DFT results

cubic PrH2(110)/orthorhombic Sr2Ta2O7(010) interface
functional: r2SCAN+rVV10
shortest distance across the interface: 2.52 Å
interface dipole Δ: -1.41 eV

orthorhombic MoP2(010)/orthorhombic Ca2SiO4(110) interface
functional: r2SCAN+rVV10
shortest distance across the interface: 2.95 Å
interface dipole Δ: 1.86 eV

cubic LiTl(111)/tetragonal LaOF(101) interface
functional: r2SCAN+rVV10
shortest distance across the interface: 1.80 Å
interface dipole Δ: 0.70 eV

P42/mnm ZnSb2O6(100) on P43212 Y2Ge2O7(001)
functional: r2SCAN+rVV10
shortest distance across the interface: 1.89 Å

tetragonal Ti5Si4(100)/monoclinic TaON(11-1) interface
functional: r2SCAN+rVV10
shortest distance across the interface: 1.87 Å
interface dipole Δ: -0.96 eV

P63/mmc Ru(0001) on Fm-3m CaS(100)
functional: r2SCAN+rVV10
shortest distance across the interface: 2.54 Å
interface dipole Δ: 2.63 eV

orthorhombic YSi(010)/tetragonal Ca3BN3(100) interface
functional: r2SCAN+rVV10
shortest distance across the interface: 2.18 Å
interface dipole Δ: 1.16 eV

cubic Mo(110)/trigonal MgCl2(0001) interface
functional: r2SCAN+rVV10
shortest distance across the interface: 3.29 Å
interface dipole Δ: 1.01 eV

cubic Pd(100)/tetragonal Ba3SiO5(001) interface
functional: r2SCAN+rVV10
shortest distance across the interface: 2.06 Å
interface dipole Δ: 3.83 eV

cubic Al(111)/cubic BAs(110) interface
functional: r2SCAN+rVV10
shortest distance across the interface: 2.24 Å
interface dipole Δ: -0.94 eV

cubic Pd13Te3(100)/cubic SrSe(100) interface
functional: r2SCAN+rVV10
shortest distance across the interface: 2.62 Å
interface dipole Δ: 1.54 eV

hexagonal Ti5Si3(0001)/rhombohedral Th3N4(0001) interface
functional: r2SCAN+rVV10
shortest distance across the interface: 1.89 Å
interface dipole Δ: -0.07 eV